DFT results

We ran GGA-PBEsol on a neutral Hf vacancy defect (site 1 of 2) in ordered Hf0.5Zr0.25Ti0.25O2 (Pm, monoclinic) (24-atom cell) and found that its average nearest-neighbor outward relaxation at the defect site is 0.103 Å and its largest atomic shift in the host crystal is 0.248 Å.
We ran r²SCAN on a neutral Zn vacancy defect in Ca2Cu3Zn (Fmmm, orthorhombic) (36-atom cell) and found that its average nearest-neighbor outward relaxation at the defect site is 0.067 Å and its largest atomic shift in the host crystal is 0.069 Å.
When a neutral Ta vacancy defect (site 2 of 2) in Ta2Nb4C3 (Cm, monoclinic) (27-atom cell) is calculated with r²SCAN, the average nearest-neighbor outward relaxation at the defect site is 0.100 Å and the largest atomic shift in the host crystal is 0.106 Å.
When a neutral Ta vacancy defect in TaRhCoZn (I-4m2, tetragonal) (32-atom cell) is calculated with r²SCAN, the average nearest-neighbor outward relaxation at the defect site is -0.030 Å and the largest atomic shift in the host crystal is 0.087 Å.
We ran r²SCAN on a neutral Rh vacancy defect (4-fold site) in Sc2Rh5AlB2 (P4/mbm, tetragonal) (40-atom cell) and found that its average nearest-neighbor outward relaxation at the defect site is -0.057 Å and its largest atomic shift in the host crystal is 0.091 Å.
When a neutral Pb-on-Cd antisite (next to 2 Se and 2 Te) in PbCd3Se3Te (Pmm2, orthorhombic) (32-atom cell) is calculated with HSE, the average nearest-neighbor outward relaxation at the defect site is 0.243 Å and the largest atomic shift in the host crystal is 0.429 Å.
We ran r²SCAN+D3(BJ) on a neutral S-on-Sb antisite (site 2 of 2) in ordered BiSbS0.5Te2.5 (Cm, monoclinic) (30-atom cell) and found that its average nearest-neighbor outward relaxation at the defect site is 0.016 Å and its largest atomic shift in the host crystal is 0.148 Å.
We ran r²SCAN on a neutral Sn-on-In antisite in MnIn2SnO6 (R-3, rhombohedral) (30-atom cell) (remark: not the ground state) and found that its average nearest-neighbor outward relaxation at the defect site is -0.070 Å and its largest atomic shift in the host crystal is 0.103 Å.
We ran r²SCAN on a neutral Ti vacancy defect in TiPdNi4 (F-43m, cubic) (24-atom cell) and found that its average nearest-neighbor outward relaxation at the defect site is 0.008 Å and its largest atomic shift in the host crystal is 0.019 Å.
When a neutral Ga vacancy defect (site 1 of 4) in ordered Ga0.5Al0.5As0.75Sb0.25 (Cm, monoclinic) (48-atom cell) is calculated with r²SCAN, the average nearest-neighbor outward relaxation at the defect site is -0.092 Å and the largest atomic shift in the host crystal is 0.110 Å.
We ran r²SCAN on a neutral Zn-on-Si antisite in Ag2ZnSiTe4 (I-42m, tetragonal) (32-atom cell) and found that its average nearest-neighbor outward relaxation at the defect site is 0.072 Å and its largest atomic shift in the host crystal is 0.157 Å.
We ran r²SCAN on a neutral Al-on-Fe antisite in WFe4Al (F-43m, cubic) (24-atom cell) and found that its average nearest-neighbor outward relaxation at the defect site is 0.019 Å and its largest atomic shift in the host crystal is 0.041 Å.